- MgTl [R3̄m]: PBEsol αK_T (PBEsol, 300 K) 3.36 MPa/K, adiabatic temperature rise per unit pressure at 300 K (PBEsol) 15.1 K/GPa
- CaPtAs [P6₃/mmc]: PBEsol αK_T (PBEsol, 300 K) 2.52 MPa/K
- LiCuAl [P6̄2m]: PBEsol αK_T (PBEsol, 300 K) 4.01 MPa/K
- Ta₂CrB₂ [P4/mbm]: PBEsol αK_T (PBEsol, 300 K) 4.32 MPa/K, abs(mean αL) (PBEsol, 300 K) 4.9 ppm/K
- Zr₃Tc₃Si₂B [P6̄2m]: PBEsol αK_T (PBEsol, 300 K) 3.87 MPa/K
- Y₂CH₂ [P3̄m1]: PBEsol αK_T (PBEsol, 300 K) 2.29 MPa/K, abs(mean αL) (PBEsol, 300 K) 7.9 ppm/K
- CaTl₃ [Pm3̄m]: PBEsol αK_T (PBEsol, 300 K) 3.35 MPa/K, adiabatic temperature rise per unit pressure at 300 K (PBEsol) 16.8 K/GPa
- Ca₃Au₃SnAs₂ [P6̄2m]: PBEsol αK_T (PBEsol, 300 K) 4.44 MPa/K
- Zr₃Ir₃BeP₂ [P6̄2m]: PBEsol αK_T (PBEsol, 300 K) 4.81 MPa/K, PBEsol magnitude of the thermal pressure coefficient αK_T at T = 300 K 4.81 MPa/K
- ZrNbC2 [R-3m]: PBEsol αK_T (PBEsol, 300 K) 4.60 MPa/K
- β′-AgZn [Pm-3m]: PBEsol αK_T (PBEsol, 300 K) 7.35 MPa/K, B(αV/3)² at 300 K calculated with PBEsol 49.4 J/(m³ K²)
- NaZnBi [P4/nmm]: PBEsol αK_T (PBEsol, 300 K) 2.36 MPa/K, adiabatic temperature rise per unit pressure at 300 K (PBEsol) 16.2 K/GPa
- PmErIn₂ [Fm3̄m]: PBEsol αK_T (PBEsol, 300 K) 2.69 MPa/K, adiabatic temperature rise per unit pressure at 300 K (PBEsol) 8.1 K/GPa
- RbHgAs [P63/mmc]: PBEsol αK_T (PBEsol, 300 K) 1.76 MPa/K, adiabatic temperature rise per unit pressure at 300 K (PBEsol) 16.8 K/GPa
- magnesium thioaluminate [I4̄2m]: PBEsol αK_T (PBEsol, 300 K) 0.76 MPa/K
- Sc₃SnB [Pm3̄m]: PBEsol αK_T (PBEsol, 300 K) 2.37 MPa/K, PBEsol magnitude of the thermal pressure coefficient αK_T at T = 300 K 2.37 MPa/K